Relaxed structures from a DFT study of interstitial Cu near the interface of amorphous HfO2 on amorphous InGaZn4O7

They can include metastable forms and reference structures, such as a clean host or a free molecule. Learned potentials proposed many of the starting structures, and made any amorphous part.

A periodic cell (CuGa11Hf40In11O157Zn44, charge +3), relaxed in HSE06:
264
Lattice="11 0 0 0 11 0 0 0 26.5684" pbc="T T T"
O 7.493 8.857 0.065
O 5.049 8.239 0.304
Cu 6.69 7.28 0.398
O 2.881 6.635 0.638
O 10.671 7.012 0.677
In 1.531 2.616 0.797
O 6.057 5.651 1.149
O 9.747 9.612 1.084
Zn 0.174 10.899 1.064
Zn 9.082 5.729 1.214
O 1.941 10.005 1.317
Zn 6.007 1.771 1.36
O 1.28 4.562 1.425
O 5.397 10.755 1.469
Zn 2.746 8.349 1.593
In 7.882 10.466 1.602
Zn 3.448 0.112 1.946
Zn 4.34 6.08 1.947
O 10.913 1.692 1.985
O 7.821 1.413 2.335
O 2.715 1.873 2.367
O 8.882 4.194 2.437
Zn 10.098 8.1 2.367
O 5.462 3.271 2.48
O 8.515 6.989 2.619
Ga 9.307 2.399 2.692
Zn 6.833 4.559 2.683
O 4.118 7.793 2.919
Zn 5.331 9.204 2.879
Zn 1.495 5.199 3.191
O 7.057 9.866 3.54
O 3.493 5.401 3.583
Zn 1.037 1.893 3.65
In 3.795 3.232 3.661
O 0.161 6.532 3.718
O 4.066 10.582 3.9
O 10.258 9.204 4.046
In 9.033 5.817 4.243
Zn 5.851 0.338 4.386
O 9.953 1.967 4.442
O 1.774 3.54 4.373
O 7.124 4.912 4.583
O 2.197 8.422 4.579
Ga 3.559 6.992 4.702
Zn 10.217 0.046 4.759
Ga 0.445 7.967 4.841
Zn 8.238 8.97 4.836
O 1.338 0.384 5.039
O 5.064 2.122 4.986
Ga 2.794 10.092 5.117
Zn 6.414 3.409 5.514
O 8.27 7.267 5.71
O 5.07 7.445 5.656
Zn 1.062 4.713 5.851
O 10.043 5.004 5.875
Zn 9.594 3.095 6.105
Zn 6.505 6.191 6.125
O 8.907 10.449 6.096
O 2.426 6.118 6.16
O 6.051 10.886 6.327
Ga 1.244 1.425 6.614
O 0.114 7.933 6.629
O 7.8 2.459 6.712
Zn 4.717 1.362 6.752
Zn 5.302 8.993 6.841
O 3.338 9.613 6.84
O 0.508 3.064 6.878
O 5.373 4.548 6.864
Ga 7.694 0.565 6.956
O 2.893 1.2 7.37
In 9.453 6.626 7.388
Zn 10.29 9.619 7.418
Zn 3.717 5.342 7.482
O 0.076 0.418 7.625
Zn 1.964 7.686 7.615
O 7.612 5.592 7.978
O 6.273 8.373 8.414
O 5.263 2.07 8.487
In 6.564 3.736 8.458
Ga 2.699 10.523 8.454
O 7.689 0.301 8.744
Zn 0.651 3.937 8.7
O 10.699 5.62 8.73
O 3.456 6.933 8.748
O 9.378 8.454 8.727
O 1.401 9.22 8.769
O 2.618 4.207 8.885
Zn 3.33 2.412 9.196
Ga 0.252 0.982 9.392
Zn 5.739 0.577 9.621
In 6.758 6.535 9.631
O 4.188 10.281 9.614
Zn 4.573 8.343 9.676
O 2.052 0.841 9.777
O 10.701 2.649 9.789
In 7.701 9.398 9.82
O 5.354 4.978 10.027
In 10.924 9.012 10.294
O 10.11 10.948 10.333
Zn 8.266 1.41 10.421
O 7.368 3.184 10.408
In 3.293 5.586 10.42
Ga 10.314 5.972 10.469
O 8.468 6.15 10.863
O 6.235 8.087 10.924
O 4.067 2.158 11.026
O 0.564 7.194 10.996
O 6.921 0.051 11.087
Zn 5.565 3.408 11.364
In 3.328 0.05 11.524
O 8.994 8.922 11.48
Zn 8.47 4.312 11.629
O 3.746 7.349 11.556
Zn 10.783 2.661 11.747
O 10.489 4.605 11.709
O 1.567 9.923 11.925
Zn 2.038 8.059 12.106
O 2.438 4.737 12.152
Zn 9.462 10.682 12.225
O 9.102 1.648 12.278
Zn 2.762 2.732 12.414
Zn 8.287 7.441 12.514
Ga 5.173 8.032 12.576
O 4.729 9.829 12.607
Zn 6.407 10.823 12.934
O 1.031 1.907 12.977
Zn 0.616 5.463 13.082
O 5.16 4.011 13.198
O 3.715 1.008 13.435
O 6.524 7.026 13.39
O 8.216 4.126 13.552
O 1.43 7.166 13.701
Zn 1.046 10.904 13.698
O 6.567 1.629 13.806
Ga 8.287 2.297 13.849
Zn 3.513 4.996 13.806
Zn 6.523 5.102 13.939
O 9.531 6.693 13.873
O 10.202 10.006 13.874
Zn 10.743 8.143 14.273
O 7.162 9.578 14.266
O 2.944 3.188 14.462
O 10.95 4.309 14.646
O 4.487 8.136 14.609
Zn 4.061 10.288 14.565
Hf 4.821 2.22 14.685
O 2.194 9.748 14.893
Hf 1.107 2.693 15.003
O 9.308 1.543 15.177
Hf 9.281 5.281 15.331
Hf 2.554 7.72 15.374
Hf 8.73 10.328 15.36
O 3.042 5.758 15.515
Hf 6.499 7.834 15.483
O 0.957 0.853 15.609
O 7.261 5.896 15.6
O 4.767 0.663 15.996
O 5.08 3.765 16.057
O 0.609 7.947 16.105
O 8.445 8.35 16.105
O 8.197 3.782 16.241
O 7.536 0.452 16.553
O 10.226 10.001 16.626
O 1.798 3.276 16.842
Hf 1.287 10.249 16.851
O 5.371 6.534 16.995
O 5.824 9.075 16.955
O 9.804 6.021 17.148
Hf 8.739 2.065 17.193
Hf 3.353 4.587 17.163
O 2.867 8.708 17.166
Hf 6.566 4.692 17.342
Hf 10.056 8.037 17.419
Hf 5.832 0.028 17.644
O 1.915 0.637 18.106
O 10.241 3.479 18.064
Hf 4.452 7.891 18.142
O 10.108 1.004 18.325
O 7.226 2.806 18.3
O 2.964 6.174 18.379
Hf 0.882 2.242 18.528
O 4.872 4.22 18.518
O 0.302 9.332 18.649
O 7.658 5.8 18.766
O 8.729 8.605 18.924
O 4.689 9.835 18.935
O 7.45 0.182 19.022
O 5.072 1.432 19.203
O 2.303 3.735 19.229
Hf 9.54 5.047 19.178
O 0.299 6.798 19.425
Hf 9.329 10.549 19.582
O 5.572 7.363 19.805
Hf 4.159 3.153 20.083
Hf 1.851 5.614 20.091
Hf 7.173 1.912 20.245
Hf 7.618 7.548 20.198
O 8.619 3.565 20.372
Hf 1.001 8.68 20.382
O 0.587 1.916 20.541
Hf 4.319 10.896 20.541
O 10.911 4.6 20.749
O 2.695 7.493 20.691
O 2.364 10.201 20.669
O 8.93 1.055 20.853
O 8.961 6.323 20.922
O 5.876 3.303 21.109
O 10.837 10.255 21.085
O 3.296 1.587 21.163
O 3.526 4.9 21.244
O 8.365 9.438 21.349
O 6.133 0.448 21.413
Hf 9.962 2.657 21.567
Hf 4.624 7.325 21.633
O 4.724 9.358 21.845
Hf 1.552 0.656 21.86
O 6.706 7.888 22.088
O 10.883 7.882 22.149
Hf 10.216 5.796 22.402
O 1.355 5.857 22.406
O 5.759 5.799 22.564
Hf 6.645 9.955 22.615
O 7.875 2.469 22.7
O 1.713 3.127 22.942
Hf 6.507 3.964 22.934
Hf 9.935 9.773 22.914
O 10.821 1.073 23.005
O 1.367 9.668 23.128
O 10.289 3.865 23.211
Hf 2.905 4.578 23.172
O 8.272 5.419 23.422
O 3.538 7.199 23.356
Hf 1.486 7.63 23.533
O 4.607 3.402 23.627
O 8.29 10.776 23.607
O 2.444 0.834 23.79
Hf 7.026 6.958 23.9
O 8.713 8.181 23.982
O 5.761 0.532 24.237
O 5.903 8.776 24.375
Hf 0.495 2.452 24.492
Hf 7.798 1.466 24.601
O 10.981 6.783 24.669
Hf 4.059 1.788 24.819
O 7.13 3.497 24.947
Zn 9.091 4.118 24.863
O 2.501 5.651 24.912
O 10.703 9.611 24.964
O 5.587 6.025 25.13
Hf 1.815 10.396 25.078
O 9.531 2.105 25.168
O 2.324 8.434 25.29
Hf 3.943 7.144 25.432
O 2.405 2.886 25.498
O 10.978 4.138 25.75
Hf 9.576 8.218 25.837
O 3.746 10.892 25.81
Hf 5.692 10.153 25.91
O 0.847 0.923 26.059
Zn 5.824 4.299 26.193
O 8.174 6.489 26.178
O 7.272 0.426 26.338
Hf 1.024 5.74 26.342
O 5.045 2.51 26.389

A periodic cell (CuGa11Hf40In11O157Zn44, charge +3), relaxed in HSE06:
264
Lattice="11 0 0 0 11 0 0 0 26.5684" pbc="T T T"
O 4.581 8.715 0.279
O 0.08 7.144 0.571
O 6.944 9.076 0.629
O 3.035 6.52 0.701
O 9.738 9.477 0.838
In 1.4 2.456 0.89
Zn 7.562 6.917 1.024
Zn 0.211 10.725 1.075
Zn 5.056 2.042 1.308
O 6.204 5.582 1.301
In 8.066 10.61 1.417
O 1.34 4.443 1.463
Zn 2.748 8.288 1.479
O 1.852 9.894 1.672
O 5.191 0.241 1.794
Cu 5.64 8.708 1.761
O 10.773 1.499 2.074
Zn 4.407 5.874 2.068
Zn 10.224 7.859 2.174
Zn 3.306 10.941 2.34
O 2.609 1.799 2.516
O 5.043 3.56 2.461
Zn 6.802 4.319 2.69
O 8.502 7.083 2.708
O 4.356 7.88 2.709
O 8.73 3.892 2.752
O 7.883 0.915 2.962
Ga 9.241 2.182 2.985
Zn 1.378 5.12 3.208
O 6.664 9.32 3.286
Zn 5.887 0.44 3.71
Zn 0.957 1.748 3.746
O 3.332 5.482 3.709
O 0.035 6.393 3.74
In 3.62 3.224 3.854
O 10.191 9.068 3.895
In 8.965 5.556 4.146
O 3.97 10.416 4.201
Zn 8.194 8.493 4.273
Zn 5.085 8.794 4.309
O 1.638 3.485 4.453
O 10.043 1.815 4.647
O 6.963 4.843 4.596
O 2.129 8.217 4.634
Zn 10.061 10.85 4.735
Ga 0.304 7.869 4.816
O 5.053 2.016 4.857
O 1.195 0.176 5.093
Ga 3.269 6.737 5.064
Ga 2.604 9.928 5.298
Zn 6.347 3.303 5.524
O 8.201 7.099 5.628
O 4.919 7.404 5.654
Zn 0.894 4.561 5.95
O 9.926 4.85 5.904
O 8.772 10.282 6.031
Zn 6.467 6.084 6.129
Zn 9.508 2.945 6.238
O 5.928 10.687 6.269
O 2.26 5.927 6.406
Zn 4.645 1.142 6.586
Ga 1.112 1.255 6.649
O 0.012 7.871 6.616
O 7.684 2.319 6.711
Ga 7.555 0.377 6.875
O 5.263 4.494 6.852
O 0.435 2.912 6.99
Zn 5.2 8.981 7.042
O 3.185 9.334 6.968
O 2.823 0.968 7.257
In 9.37 6.512 7.34
Zn 10.041 9.521 7.364
O 10.974 0.251 7.68
Zn 3.649 5.17 7.669
Zn 1.826 7.582 7.768
O 7.54 5.482 7.971
O 5.155 1.962 8.37
In 6.483 3.618 8.43
O 6.195 8.224 8.46
Ga 2.617 10.407 8.511
O 7.595 0.168 8.688
O 10.675 5.573 8.715
O 9.264 8.339 8.737
Zn 0.59 3.852 8.779
O 3.386 6.829 8.833
O 1.348 9.104 8.91
O 2.549 4.09 8.985
Zn 3.302 2.301 9.173
Ga 0.187 0.896 9.41
Zn 5.705 0.519 9.553
In 6.711 6.434 9.648
O 4.152 10.202 9.618
O 2.005 0.8 9.73
O 10.599 2.554 9.813
Zn 4.495 8.25 9.781
In 7.604 9.322 9.856
O 5.295 4.886 10.012
In 10.775 8.919 10.277
Zn 8.255 1.334 10.399
O 7.327 3.101 10.371
O 10.029 10.885 10.353
In 3.259 5.52 10.504
Ga 10.271 5.914 10.459
O 8.427 6.079 10.863
O 4.051 2.094 11.012
O 6.202 8 10.958
O 6.872 0.027 11.062
O 0.483 7.149 11.055
Zn 5.557 3.334 11.375
In 3.352 0.027 11.546
O 8.927 8.878 11.501
Zn 8.444 4.229 11.609
O 3.718 7.327 11.605
O 10.472 4.553 11.693
Zn 10.76 2.614 11.771
O 1.591 9.953 11.961
Zn 1.996 8.082 12.1
O 2.399 4.703 12.196
Zn 9.429 10.643 12.246
O 9.071 1.615 12.286
Zn 2.775 2.703 12.43
Zn 8.268 7.376 12.529
Ga 5.155 8.017 12.632
O 4.747 9.82 12.613
Zn 6.412 10.834 12.934
O 1.039 1.907 12.984
Zn 0.564 5.501 13.07
O 5.157 4.015 13.176
O 3.752 1.016 13.447
O 6.518 7.011 13.429
O 8.21 4.122 13.539
O 1.45 7.184 13.717
Zn 1.06 10.912 13.705
O 6.575 1.64 13.801
Zn 3.509 5.003 13.812
Ga 8.298 2.302 13.867
O 9.572 6.684 13.855
O 10.219 10.004 13.873
Zn 6.523 5.082 13.975
Zn 10.76 8.15 14.287
O 7.191 9.596 14.257
O 2.966 3.192 14.47
O 10.96 4.326 14.638
O 4.509 8.17 14.626
Zn 4.085 10.309 14.585
Hf 4.843 2.244 14.697
O 2.22 9.776 14.912
Hf 1.12 2.719 14.998
O 9.351 1.569 15.178
Hf 9.312 5.301 15.348
Hf 2.573 7.753 15.398
Hf 8.755 10.35 15.355
O 3.087 5.793 15.506
Hf 6.53 7.856 15.5
O 0.979 0.884 15.601
O 7.303 5.918 15.609
O 4.782 0.704 16.017
O 5.129 3.817 16.036
O 0.641 7.975 16.116
O 8.483 8.371 16.099
O 8.234 3.797 16.227
O 7.553 0.505 16.512
O 10.252 10.037 16.616
O 1.826 3.341 16.825
O 5.858 9.135 16.943
Hf 1.325 10.312 16.862
O 5.43 6.603 17.005
O 9.847 6.062 17.147
Hf 8.771 2.091 17.201
Hf 3.402 4.629 17.153
O 2.909 8.771 17.187
Hf 6.624 4.747 17.355
Hf 10.099 8.084 17.428
Hf 5.88 0.083 17.635
O 1.974 0.723 18.075
O 10.278 3.533 18.058
Hf 4.499 7.952 18.163
O 10.195 1.065 18.288
O 7.286 2.899 18.312
O 3.028 6.242 18.333
Hf 0.944 2.328 18.504
O 4.929 4.277 18.497
O 0.323 9.429 18.636
O 7.713 5.864 18.768
O 8.763 8.691 18.905
O 7.551 0.316 18.967
O 4.801 9.886 18.961
O 5.128 1.507 19.197
O 2.379 3.816 19.206
Hf 9.595 5.11 19.171
O 0.397 6.914 19.379
Hf 9.411 10.626 19.537
O 5.655 7.424 19.819
Hf 4.231 3.244 20.083
Hf 1.933 5.714 20.059
Hf 7.694 7.635 20.214
Hf 7.251 2.004 20.251
Hf 1.104 8.769 20.34
O 8.685 3.659 20.373
O 0.678 2.029 20.526
O 2.444 10.32 20.525
Hf 4.397 10.988 20.532
O 2.819 7.612 20.622
O 0.003 4.697 20.716
O 9.019 1.138 20.825
O 9.071 6.429 20.895
O 10.933 10.359 21.044
O 5.961 3.429 21.081
O 3.376 1.675 21.194
O 3.653 5.049 21.155
O 8.416 9.55 21.297
O 6.217 0.542 21.392
Hf 10.041 2.744 21.551
Hf 4.735 7.437 21.646
Hf 1.619 0.706 21.79
O 4.783 9.47 21.881
O 0.005 8.034 22.094
O 6.784 7.988 22.107
O 1.473 6.013 22.317
Hf 10.331 5.903 22.387
Hf 6.717 10.046 22.597
O 7.944 2.57 22.668
O 5.783 5.933 22.676
Hf 9.93 9.91 22.825
O 10.897 1.178 22.939
Hf 6.624 4.123 22.893
O 1.759 9.771 22.99
O 1.897 3.395 23.102
Hf 3.1 4.846 23.12
O 10.386 3.959 23.174
O 8.352 5.548 23.367
O 3.604 7.244 23.372
Hf 1.587 7.792 23.467
O 4.71 3.568 23.576
O 8.322 10.915 23.578
O 2.367 1.054 23.766
O 8.876 8.339 23.826
Hf 7.189 7.114 24.035
O 5.756 0.735 24.23
O 6.094 8.999 24.436
Hf 0.589 2.54 24.463
O 0.094 6.753 24.519
Hf 7.831 1.615 24.574
Hf 4.011 2.01 24.715
O 10.93 9.613 24.691
O 7.236 3.669 24.915
Zn 9.191 4.231 24.858
O 2.623 5.676 24.958
Hf 1.909 10.497 24.974
O 9.598 2.152 25.104
O 5.695 6.279 25.274
O 2.361 8.515 25.291
Hf 3.964 7.193 25.502
Hf 9.944 8.095 25.623
O 2.355 2.871 25.668
O 10.999 4.165 25.727
O 3.743 0.119 25.762
O 8.322 6.915 25.858
Hf 5.657 10.366 25.852
O 0.837 0.826 26.101
O 5.013 2.841 26.222
Zn 5.982 4.521 26.18
O 7.282 0.573 26.324
Hf 1.159 5.619 26.391

A periodic cell (CuGa11Hf40In11O157Zn44, charge +2, net moment 1 μB), relaxed in HSE06:
264
Lattice="11 0 0 0 11 0 0 0 26.5684" pbc="T T T"
O 7.488 8.902 0.118
O 4.809 8.39 0.226
Cu 6.69 7.239 0.529
O 2.899 6.567 0.59
O 10.663 7.037 0.624
In 1.549 2.649 0.757
Zn 9.044 5.716 1.123
O 9.773 9.631 1.119
Zn 0.19 10.913 1.073
O 6.044 5.564 1.228
O 1.965 10.027 1.241
Zn 6.025 1.741 1.304
O 1.277 4.583 1.394
Zn 2.941 8.413 1.369
O 5.392 10.754 1.492
In 7.884 10.462 1.589
Zn 3.452 0.131 1.918
Zn 4.315 6.054 1.929
O 10.933 1.712 1.973
O 2.709 1.887 2.341
Zn 10.13 8.087 2.345
O 7.854 1.392 2.357
O 8.894 4.198 2.417
O 5.508 3.136 2.555
O 8.528 6.979 2.555
Ga 9.324 2.4 2.674
Zn 6.827 4.49 2.691
O 4.136 7.789 2.891
Zn 5.33 9.219 2.906
Zn 1.502 5.205 3.16
Zn 1.044 1.897 3.633
O 3.495 5.391 3.584
O 7.056 9.877 3.56
In 3.798 3.214 3.655
O 0.165 6.54 3.7
O 4.065 10.598 3.905
O 10.263 9.202 4.047
In 9.037 5.808 4.19
Zn 5.855 0.369 4.372
O 9.967 1.969 4.436
O 1.774 3.544 4.358
O 7.142 4.891 4.586
O 2.212 8.421 4.607
Zn 10.215 0.047 4.738
Ga 3.572 7.002 4.668
Ga 0.454 7.968 4.83
Zn 8.243 8.974 4.828
O 1.345 0.388 5.039
O 5.038 2.12 5.03
Ga 2.801 10.097 5.118
Zn 6.403 3.399 5.511
O 5.074 7.442 5.648
O 8.278 7.258 5.68
Zn 1.069 4.712 5.832
O 10.048 5.006 5.844
Zn 9.595 3.1 6.083
Zn 6.514 6.184 6.097
O 8.919 10.452 6.099
O 2.429 6.115 6.161
O 6.06 10.883 6.326
Ga 1.244 1.423 6.612
O 0.115 7.929 6.621
O 7.805 2.458 6.717
Zn 4.714 1.336 6.773
Zn 5.315 8.992 6.828
O 3.355 9.627 6.845
O 0.509 3.065 6.872
O 5.385 4.556 6.87
Ga 7.699 0.563 6.957
O 2.886 1.203 7.391
In 9.462 6.614 7.36
Zn 10.292 9.615 7.408
Zn 3.723 5.342 7.472
O 0.09 0.409 7.635
Zn 1.974 7.679 7.598
O 7.629 5.587 7.976
O 6.28 8.371 8.41
O 5.27 2.067 8.498
In 6.578 3.73 8.451
Ga 2.703 10.519 8.46
O 7.696 0.298 8.748
Zn 0.659 3.934 8.691
O 10.7 5.613 8.72
O 3.466 6.931 8.749
O 9.383 8.449 8.723
O 1.415 9.206 8.769
O 2.625 4.204 8.886
Zn 3.334 2.409 9.202
Ga 0.261 0.977 9.399
Zn 5.746 0.576 9.632
In 6.769 6.532 9.622
O 4.196 10.278 9.621
Zn 4.582 8.34 9.672
O 2.059 0.83 9.794
O 10.714 2.646 9.789
In 7.709 9.394 9.821
O 5.366 4.976 10.028
In 10.929 9.004 10.286
O 10.119 10.943 10.341
Zn 8.273 1.404 10.43
O 7.376 3.179 10.408
In 3.303 5.584 10.419
Ga 10.319 5.965 10.461
O 8.475 6.146 10.862
O 6.242 8.081 10.92
O 4.074 2.155 11.032
O 0.568 7.187 10.991
O 6.929 0.045 11.095
Zn 5.571 3.41 11.365
In 3.335 0.042 11.534
O 9.002 8.915 11.48
Zn 8.474 4.31 11.632
O 3.755 7.346 11.56
Zn 10.788 2.658 11.75
O 10.494 4.601 11.706
O 1.575 9.913 11.93
O 2.444 4.734 12.149
Zn 2.042 8.05 12.109
Zn 9.474 10.673 12.233
O 9.108 1.641 12.286
Zn 2.766 2.728 12.415
Zn 8.301 7.434 12.518
Ga 5.185 8.026 12.579
O 4.744 9.823 12.61
Zn 6.418 10.82 12.947
O 1.037 1.898 12.973
Zn 0.61 5.464 13.087
O 5.165 4.011 13.199
O 3.725 0.997 13.442
O 6.539 7.025 13.393
O 8.217 4.12 13.552
O 1.44 7.159 13.706
Zn 1.055 10.892 13.704
O 6.573 1.628 13.815
Zn 3.513 4.99 13.808
Ga 8.295 2.293 13.861
Zn 6.526 5.101 13.947
O 9.547 6.684 13.873
O 10.209 9.995 13.882
Zn 10.753 8.134 14.295
O 7.177 9.578 14.279
O 2.946 3.179 14.454
O 10.949 4.299 14.643
O 4.503 8.134 14.616
Zn 4.074 10.281 14.574
Hf 4.825 2.218 14.696
O 2.206 9.737 14.894
Hf 1.109 2.685 15.006
O 9.319 1.538 15.187
Hf 9.283 5.275 15.338
Hf 2.569 7.714 15.384
Hf 8.746 10.316 15.381
O 3.049 5.75 15.517
Hf 6.512 7.834 15.502
O 0.971 0.842 15.604
O 7.265 5.894 15.604
O 4.777 0.66 16.005
O 5.077 3.763 16.058
O 0.628 7.925 16.114
O 8.462 8.341 16.118
O 8.195 3.773 16.237
O 7.547 0.443 16.566
O 10.254 9.98 16.63
O 1.799 3.271 16.835
Hf 1.308 10.245 16.861
O 5.379 6.54 17.003
O 5.838 9.075 16.975
O 9.81 6.013 17.143
Hf 8.739 2.066 17.208
Hf 3.349 4.589 17.179
O 2.887 8.711 17.167
Hf 6.572 4.691 17.356
Hf 10.088 8.021 17.449
Hf 5.839 0.028 17.664
O 1.924 0.643 18.107
O 10.24 3.475 18.064
Hf 4.46 7.885 18.166
O 10.112 0.993 18.321
O 7.224 2.808 18.307
O 2.975 6.182 18.386
Hf 0.877 2.241 18.534
O 4.872 4.221 18.518
O 0.343 9.328 18.654
O 7.664 5.794 18.759
O 8.753 8.614 18.932
O 4.684 9.84 18.948
O 7.452 0.192 19.037
O 5.075 1.432 19.212
O 2.3 3.746 19.212
Hf 9.547 5.06 19.186
O 0.286 6.783 19.385
Hf 9.331 10.557 19.603
O 5.584 7.365 19.825
Hf 4.152 3.157 20.086
Hf 1.834 5.614 20.11
Hf 7.632 7.574 20.23
Hf 7.174 1.92 20.273
O 8.626 3.571 20.37
Hf 1.016 8.701 20.401
O 0.575 1.911 20.533
Hf 4.327 10.908 20.561
O 2.696 7.488 20.693
O 2.37 10.213 20.719
O 10.911 4.599 20.757
O 8.937 1.071 20.862
O 8.974 6.335 20.914
O 5.876 3.34 21.088
O 10.833 10.262 21.097
O 3.296 1.601 21.165
O 3.492 4.846 21.269
O 8.345 9.443 21.335
O 6.138 0.461 21.433
Hf 9.969 2.681 21.571
Hf 4.639 7.333 21.667
O 4.761 9.364 21.836
Hf 1.545 0.687 21.897
O 6.724 7.856 22.114
O 10.894 7.884 22.12
O 1.364 5.837 22.373
Hf 10.201 5.819 22.439
Hf 6.664 9.935 22.621
O 7.841 2.483 22.687
O 5.683 5.817 22.654
O 1.615 3.025 22.873
Hf 6.473 3.983 22.93
O 10.787 1.06 23.027
Hf 9.953 9.787 22.959
O 10.252 3.883 23.232
Hf 2.82 4.47 23.173
O 1.311 9.671 23.164
O 8.226 5.416 23.354
O 3.536 7.368 23.366
Hf 1.476 7.613 23.525
O 4.566 3.371 23.592
O 8.285 10.8 23.614
O 2.47 0.786 23.792
Hf 7.048 6.952 23.986
O 8.707 8.217 23.968
O 5.741 0.551 24.245
O 5.94 8.795 24.378
Hf 0.414 2.463 24.511
Hf 7.759 1.489 24.595
O 10.943 6.714 24.565
Hf 4.053 1.765 24.814
O 2.461 5.685 24.815
O 7.077 3.517 24.938
Zn 9.039 4.202 24.895
O 10.653 9.63 24.997
Hf 1.793 10.381 25.115
O 9.477 2.148 25.195
O 5.58 6.057 25.213
O 2.196 8.39 25.337
O 2.362 2.938 25.406
Hf 3.932 7.17 25.4
O 10.951 4.157 25.763
O 3.732 10.906 25.82
Hf 9.483 8.249 25.878
Hf 5.68 10.144 25.927
O 0.836 0.955 26.049
O 8.236 6.44 26.011
Zn 5.786 4.308 26.223
Hf 1.018 5.774 26.299
O 7.214 0.522 26.367
O 4.958 2.546 26.41
